Simulation summary

Ba2CrNbO6 in Fm-3m
functional: PBEsol+DMFT
remark: not the ground state
largest screened d-shell local moment in the paramagnetic phase: 2.903 μB
maximum equal-time d-shell moment: 3.059 μB

tetragonal HfRu$_{4}$Zn$_{2}$Ge in P4/mmm
functional: PBEsol+DMFT
largest screened d-shell local moment in the paramagnetic phase: 0.170 μB
maximum equal-time d-shell moment: 1.444 μB
mass enhancement factor: 1.228

TiNb2Mn3 in P4/mmm, -1% uniaxial strain along [100]
functional: PBEsol+DMFT
largest screened d-shell local moment in the paramagnetic phase: 0.254 μB
maximum equal-time d-shell moment: 1.879 μB
mass enhancement factor: 1.349

trigonal VSnS$_{2}$Se$_{2}$ in P$\bar{3}$m1, +1% biaxial strain parallel to (0001)
functional: PBEsol+DMFT
largest screened d-shell local moment in the paramagnetic phase: 1.017 μB
maximum equal-time d-shell moment: 2.005 μB
mass enhancement factor: 1.995